Simulation summary

According to HSEsol, the (100) Ca2CdAs2 surface (space group Cmc2_1) (8.6 Å thick) has a conduction band minimum below the vacuum level of 3.30 eV.
At the SG4 level, the (001) orthorhombic perovskite BaHfS3 surface (13.8 Å thick) shows a conduction band minimum below the vacuum level of 4.48 eV.
At the r2SCAN level, the (11-20) surface of Cd3STe2 (space group P3m1) (4.4 Å film) shows a conduction band minimum below the vacuum level of 3.37 eV.
At the BEEF-vdW level, the (010) InGa4Sb5 surface (space group Imm2) (10.9 Å thick) shows a conduction band minimum below the vacuum level of 4.19 eV.
According to HLE17, the (100) GaAl2As3 surface (space group Cmc2_1) (12.0 Å thick) has a conduction band minimum below the vacuum level of 4.56 eV.
At the mTASK level, a two-dimensional structure of WSTe (space group Pm) (1-layer) shows a conduction band minimum below the vacuum level of 3.31 eV.
At the HSE06 level, the (100) Sr5SSe4 surface (space group I4/mmm) (4.4 Å thick) shows a conduction band minimum below the vacuum level of 1.93 eV.
According to BLYP, the (010) BiInSe3 surface (space group Pnma) (8.2 Å thick) has a conduction band minimum below the vacuum level of 3.96 eV.
At the HSE06 level, the (010) Sr2ScBiO6 surface (space group P2_1/c) (11.6 Å thick) shows a conduction band minimum below the vacuum level of 4.08 eV.
According to r2SCAN, the (100) K2CdGeO4 surface (space group I-4) (5.9 Å thick) has a conduction band minimum below the vacuum level of 1.81 eV.
At the r2SCAN level, a two-dimensional structure of Th2S2SeH2 shows a conduction band minimum below the vacuum level of 4.37 eV.
According to r²SCAN+rVV10, the (100) InAlPAs surface (space group Pmn2_1) (8.2 Å thick) has a conduction band minimum below the vacuum level of 3.97 eV.
At the SCAN+rVV10 level, the (001) surface of Zn2ZrF8 (space group C2/m) (4.3 Å film) shows a conduction band minimum below the vacuum level of 3.24 eV.
At the PBEsol level, a film with its surfaces parallel to the (100) planes of CuBiO3 (~10 Å thick, indexed on the ordered crystal's axes, outermost Bi replaced by As) shows a conduction band minimum below the vacuum level of 6.44 eV.
According to PBEsol, the (010) AgCuGeSe3 surface (space group Cc) (12.1 Å thick) has a conduction band minimum below the vacuum level of 4.82 eV.
According to r²SCAN+rVV10, a two-dimensional structure of C3NH5Br (space group P-1) (1-layer) has a conduction band minimum below the vacuum level of 2.88 eV.